DFT results

Compound	System	Method	Remark	Binding energy versus interstitial F 7.0 Å into amorphous InGaZnO4, positive if bound, p-type limit with E_F at the a-InGaZnO4 VBM [eV]
near-interfacial V_O defect with one F atom added, a-SiO2 on a-InGaZnO4, model #2	6.6 Å into the amorphous InGaZnO4 from interface 1	DFT (r2SCAN)	one site in one model; a nearby site is lower; a lower state of another sort isn't counted; a lower structure may be missing; not checked against measurements	2.85